First-principles data

Compound & Space group & Method & Formation energy per atom [eV/atom] \\
\hline
NaNiO2 & C2/c & hybrid DFT (HSE06) & -1.33 \\